Computed values

At the SCAN+rVV10 level, a (010) slab of potassium thallium copper chloride (KTlCu2Cl4) [I222, orthorhombic] (t_film = 18.4 Å) shows an EA of 3.13 eV.